DFT results

crystal  space group  case  functional  remark  result
isolated neutral Se–Ag atom pair  -  lowest electronic state found, spin-unrestricted  scalar-relativistic r2SCAN  spin-contaminated, so the true ground state's may differ  N$_α$ − N$_β$ at R = 0.35 Å 1
orthorhombic (Pca2_1) Hf$_{0.5}$Zr$_{0.5}$O$_2$(001) ferroelectric capacitor with W(110) electrodes at zero bias  -  8 cation planes thick, ordered alloy, bcc W strained to fit the film, abrupt single-domain model, polarization counted from cubic fluorite, with 1/2 H added for each outermost cation at its top interface, polarized away from the top interface, at the interface that the polarization points away from  r2SCAN+rVV10  not checked against measurements  areal density of H(film)–W(electrode) contacts 7.6 per nm²; length of the shortest contact between hydrogen in the film and tungsten in the electrode 1.80 Å; mean contact distance d(H_film–W_electrode) 1.95 Å; areal density of O(film)–W(electrode) contacts 17.7 per nm²; length of the shortest contact between oxygen in the film and tungsten in the electrode 2.07 Å; mean contact distance d(O_film–W_electrode) 2.18 Å
3C-silicon carbide  -  vacancy-vacancy pair (V$_{\mathrm{C}}$–V$_{\mathrm{Si}}$), 3C polytype, charge 0, spin 1, about C3v symmetry, nucleus: Si with 4 C at 1.83 to 1.91 Å, 1.83 Å from the atom with the most spin, mean of 3 alike  PBEsol on HSE06 geometries  the isotropic part lacks core polarization  ²⁹Si isotropic hf coupling (A$_{xx}$ + A$_{yy}$ + A$_{zz}$)/3 9.35 MHz; axial component b of the ²⁹Si hyperfine tensor (A∥ = a + 2b) 0.01 MHz
Ti(0001) with 3.4×10¹⁴ Cl/cm² on its terrace  -  etch step *TiCl + *Cl → TiCl2(g) (the Ti is an adatom, and takes Cl from the terrace), 1.19 nm² cell  RPBE//r2SCAN+rVV10  not checked against measurements; its electronic state is in doubt; r2SCAN+rVV10's magnetism here may be an artefact; the open-shell product is less sure  E$_a$,overall (largest rise from any state to a later one, incl. desorption) 3.52 eV
TiCl4 adsorbed on bare Ni(100)  -  coverage 1.04 per nm², intact  r2SCAN+rVV10  this method missed its lab check  adsorption energy (negative if bound) -3.58 eV
aqueous cleavage of the Si-O bond of Si(OH)2-O in the ring Si(OH)2O(SiH2O)3 (a cluster model of SiO2) by HF2⁻  -  3 further explicit waters, etchant at 1 mol/L, associative path  ωB97M-V/SMD//B3LYP-D4  this method missed its lab check; the change with temperature is unreliable  activation free energy at 80 °C (largest rise from the reactants or any earlier minimum) 49.9 kJ/mol; log10 of the per-bond transition state theory rate in s⁻¹ at 80 °C in 1 M etchant 5.5
amorphous In-Ga-Zn oxide (In:Ga:Zn = 10:1:1)  -  In atom (bonded to 5 O; 2.67 Å from the defect) at interstitial H (charge +1; as a hydroxyl; nearest metals Zn at 2.2 Å, In at 2.6 Å, In at 2.7 Å, In at 2.8 Å and In at 2.9 Å)  DFT-r2SCAN  such values missed their lab check, which had only other elements; a learned potential made the glass  QCC C_Q for In-115 -140 MHz; quadrupole asymmetry parameter η 0.70
Rh$_3$Nb  P6$_3$/mmc, #194  r2SCAN structure  LAK + Boltzmann transport with a constant mean free path  not checked against measurements  orbital contribution to the transverse MR ratio (3-axis avg., B·λ = 100 T·nm) 2.2 %; orbital contribution to the transverse MR ratio (3-axis avg., B·λ = 1000 T·nm) 35 %; orbital Δρ$_∥$/ρ$_0$ averaged over three axes at Bℓ = 100 T·nm 0.44 %; orbital Δρ$_∥$/ρ$_0$ averaged over three axes at Bℓ = 1000 T·nm 5.6 %
bare (0001) face of ruthenium  -  reaction C2H5S* → C2H4 + SH* at a full inhibitor layer of ethanethiol (bound by EtSH → C2H5S* + ½ H2; 6.3 per nm²), 1.57 nm² cell  RPBE//r2SCAN+rVV10  r2SCAN+rVV10 missed its lab check on layers' densities and losses; a higher saddle may lie on the way; the path was followed in a higher electronic state; the saddle covers only part of the step  E$_a$ 1.39 eV
gaseous Cl2  -  10 Pa in 100 Pa of N2  unimolecular rate theory on ωB97M-V//PBE0-D3(BJ)  this method missed its lab check on main-group rates  log10 of an upper bound on the total one-step unimolecular decomposition rate in s⁻¹ at 100 °C -26.8; log10 of an upper bound on the total one-step unimolecular decomposition rate in s⁻¹ at 200 °C -19.7; log10 of an upper bound on the total one-step unimolecular decomposition rate in s⁻¹ at 300 °C -15.1; log10 of an upper bound on the total one-step unimolecular decomposition rate in s⁻¹ at 400 °C -11.9
gas-phase reaction MoO2(iPr-amd)2 + NH3 → MoO2(NH2)(iPr-amd) + HiPr-amd  -  iPr-amd: N,N'-diisopropylacetamidinato  ωB97M(2)//PBE0-D3(BJ)  not checked against measurements  molar enthalpy of reaction, Δ_rH_m, at 298 K 71.8 kJ/mol
non-polar orthorhombic (Pbcn) HfO2 with Ti on 6.25% of the cation sites  -  clamped to the polar phase's (001) plane at -2% biaxial strain, in its own lowest orientation, one quasi-random Hf30Ti2O64 cell  HSE06 on r2SCAN+rVV10 geometries  not checked against measurements  film energy relative to the polar orthorhombic phase (Pca2_1) film -69.9 meV per formula unit
amorphous ternary oxide containing gallium and zinc in a mole ratio of 1 to 5  -  Zn atom (bonded to 4 O; 2.27 Å from the defect) at an O vacancy (charge +2; the missing O was bonded to 4 Zn; nearest metals Zn at 2.1 Å, Zn at 2.3 Å, Zn at 2.3 Å, Zn at 2.4 Å and Zn at 2.9 Å)  LAK on r2SCAN geometries  such values missed their lab check; a learned potential made the glass  ⁶⁷Zn C_Q -28.4 MHz
wurtzite gallium nitride  -  B-vacancy pair (B$_{\mathrm{Ga}}$–V$_{\mathrm{Ga}}$), charge 0, spin 3/2, about C1 symmetry, nucleus: N with 3 Ga at 1.92 to 1.93 Å, 3.61 Å from the atom with the most spin  DD-PBE0 on HSE06 geometries  -  ¹⁴N isotropic hyperfine coupling constant 11.0 MHz; nitrogen-14 anisotropic hyperfine parameter (A∥ − a)/2 11.8 MHz; e²Qq/h (¹⁴N) 3.63 MHz; Voronoi spin population of the atom 0.772 electrons
zirconium silicate (ZrSiO$_4$)  I4$_1$/amd, #141  Zr vacancy, charge +1, spin 1/2, about C1 symmetry, nucleus: O with 1 Si at 1.70 Å and 1 Zr at 2.38 Å, with the most spin  r2SCAN on HSE06 geometries  the state is in doubt; in a test radical the isotropic part was over 25% off the all-electron value  ¹⁷O isotropic hyperfine coupling constant -88.9 MHz; anisotropic part b of the ¹⁷O hyperfine interaction (A∥ = a$_{iso}$ + 2b) -121 MHz
amorphous ternary oxide containing gallium and zinc in a mole ratio of 5 to 1  -  Ga atom (bonded to 5 O at 1.88 to 2.01 Å) (the higher in coupling of 2 such), defect-free, quenched sample 1  DFT-r2SCAN  such values missed their lab check; a learned potential made the glass  ⁷¹Ga quadrupole coupling constant (C_Q) 21.1 MHz; quadrupole asymmetry parameter η 0.24
amorphous oxide with a metal composition of In:Ga:Zn = 1:2:1  -  Ga atom (bonded to 4 O at 1.83 to 1.87 Å), defect-free, quenched sample 1  DFT-r2SCAN  such values missed their lab check; a learned potential made the glass  ⁷¹Ga quadrupole coupling constant (C_Q) 8.2 MHz; quadrupole asymmetry parameter η 0.87
perovskite cell of 8 SrTiO$_3$ units with co-substitution of 4 Sr by Y and 4 Ti by Al  -  one quasi-random cell, stress-free, space group P1, pseudocubic axes a ≤ b ≤ c  PBEsol on r2SCAN+rVV10 geometries  this method missed its lab check  electronic contribution to the permittivity along a 5.17; high-frequency relative permittivity ε$_∞$ in the b direction 5.18; optical dielectric constant along the c axis 5.08
amorphous InGaZnO$_4$ cooled from the melt at 270 K/ps  -  O atom (bonded to 1 In, 2 Ga and 1 Zn at 1.82 to 2.21 Å), defect-free, quenched sample 7  HSE06 on r2SCAN geometries  such values missed their lab check; a learned potential made the glass  ¹⁷O quadrupole coupling C_Q (eQV_zz/h) 3.66 MHz
copper dialuminide (CuAl$_2$)  I4/mcm, #140  Ru diffusion by exchange with a vacancy, on Al's site, paired with a vacancy of Al, rich limits set by the pure elements or spontaneous vacancies, ignoring other compounds  PBEsol on r2SCAN geometries  the same calculation in r2SCAN missed its lab check; an upper bound; diffusion in real samples may be far faster  diffusion activation energy at the equilibrium vacancy concentration under Cu-rich conditions 2.16 eV; diffusion activation energy at the equilibrium vacancy concentration under Al-rich conditions 2.42 eV
gas-phase protolysis Pt(MeCp)(CH3)3 + N2H4 → Pt(NH2NH)(MeCp)(CH3)2 + CH4  -  -  PW6B95-D3(BJ)//ωB97X-D3(BJ)  the same calculation in ωB97M-V missed its lab check on activation energies  ΔH‡(298 K) relative to separated reactants on the singlet surface 178.5 kJ/mol
α-cristobalite SiO2(101) with 4.9 single silanols per nm²  -  etch step (*O)3SiF + HCOOH(g) → (*O)2SiF(OCHO) + *OH (HCOOH breaking the Si-O back bond), 1.63 nm² cell  r2SCAN+rVV10  -  r(Si–O) (newly formed bond, product) 1.67 Å; r(O–H) (newly formed bond, product) 0.97 Å
monoclinic HfO2  P21/c  Ti on Hf's site next to interstitial O, in its lowest form at each charge  DFT-HSE06  not checked against measurements  relaxation volume of the defect with charge 0 -3.3 Å³; strain derivative of the formation energy in charge state 0 under tensile biaxial strain in the (001) plane 84 meV/%; formation energy change per unit tensile strain under [100] uniaxial stress, defect charge 0 64 meV/%
amorphous Al2O3 between TaN(001) electrodes with 4.8 more O per nm²  -  Al atom (bonded to 5 O at 1.74 to 2.14 Å; 5.4 Å into the amorphous Al2O3 from the electrode's outer plane) in a stack  LAK ΔSCF on r2SCAN geometries  atoms' shifts narrowly missed their lab check; one small model of the interface; the stack has a lower, rebuilt form; the oxide's binding energies are probably too high  Al 2p binding energy relative to the Fermi level, calibrated to one measured line 76.14 eV
wurtzite AlN with Be on 16.7% of the cation sites and Hf on 16.7% of the cation sites  -  stress-free, one quasi-random Al32Be8Hf8N48 cell, single domain  DFT-r2SCAN  not checked against measurements  piezoelectric tensor component e$_{33}$ 2.42 C/m²; piezoelectric tensor component e$_{31}$ -0.46 C/m²; piezoelectric tensor component e$_{15}$ -0.09 C/m²; effective piezoelectric stress coefficient e$_{31}$,f of a clamped film -1.62 C/m²
Ge(100)-(2×1) passivated with one Cl per dimer atom (two per dimer)  -  etch step (*Ge)2GeCl2 + HCl(g) → (*Ge)GeCl3 + *GeH (HCl breaking the Ge-Ge back bond; once the site has reacted with 1 Cl2), 1.28 nm² cell  HSE06-D3(BJ)//r2SCAN+rVV10  not checked against measurements; includes the strain of a crowded layer  adsorption energy before reaction (negative if bound) -0.17 eV; ΔE from the separated reactants to the product -0.51 eV
transition state of the gas-phase reaction RuCp2 + Si(OH)4 → Ru(OSi(OH)3)Cp + CpH  -  singlet path; second reactant: a molecular model of a silanol, in a model with no Si-H; surface modeled: silica  ωB97X-D3(BJ)  -  d(H–C) of the forming bond 1.31 Å; forming-bond H-C Mayer BO 0.57
the aqueous cleavage of the Si-O bond of Si(CH3)(OH)2-OSiH3 (a cluster model of a low-k organosilicate) by water (helped by H3PO4)  -  3 further explicit waters, etchant at 1 mol/L, associative path  ωB97M-V/C-PCM//B3LYP-D4  this method missed its lab check  ΔG$_{RC}$ relative to isolated reactants (T = 25 °C) 14.5 kJ/mol; ΔG$_{TS1}$ relative to the sum of the isolated reactants (Si–O bond making, T = 25 °C) 80.5 kJ/mol; ΔG of the adduct intermediate with respect to the separate reactants at 25 °C 82.6 kJ/mol; free energy of the second transition state (Si–O bond breaking and 2 hydrogen transfers) with respect to the isolated reactants at 25 °C 101.0 kJ/mol; G$_{rel}$ of the product complex (25 °C, reference: infinitely separated reactants) 45.7 kJ/mol
aqueous conversion of [TaF2(OH)4]⁻ (octahedral, singlet) to [TaOF2(OH)2]⁻ (square pyramidal, singlet)  -  balanced by liquid water  ωB97M-V/SMD//B3LYP-D4 with no outer waters  not checked against measurements  standard-state Gibbs free energy change (25 °C) 8.4 kJ/mol
isolated neutral Zn–La atom pair  -  lowest electronic state found, relative to the separate atoms  scalar-relativistic ωB97M-V  not checked against measurements  interaction energy at a separation of 0.3 Å 9987.5 eV; interaction energy at a separation of 0.35 Å 6737.4 eV; interaction energy at a separation of 0.4 Å 4689.0 eV; interaction energy at a separation of 0.45 Å 3281.2 eV; interaction energy at a separation of 0.5 Å 2357.7 eV; interaction energy at a separation of 0.6 Å 1312.4 eV
an O vacancy near the interface of Al2O3 on GaN(0001)  -  4.7 Å into the amorphous Al2O3 from interface 2, the N face, (000-1), of GaN against Al2O3, at a site bonded to 3 Al  HISS  one site in one model; the same calculation in HSE06 missed its lab check  (+1/0) charge transition level above the VBM of GaN 3.48 eV
amorphous In-Ga-Zn oxide (In:Ga:Zn = 2:1:2)  -  Zn atom (bonded to 4 O; 2.71 Å from the defect) at an O vacancy (charge +2; the missing O was bonded to 1 Ga and 3 Zn; nearest metals Ga at 2.1 Å, Zn at 2.2 Å, Zn at 2.3 Å, Zn at 2.7 Å and Zn at 3.2 Å)  HSE06 on r2SCAN geometries  such values missed their lab check; a learned potential made the glass; includes a lasting rearrangement of the glass  ⁶⁷Zn C_Q -31.9 MHz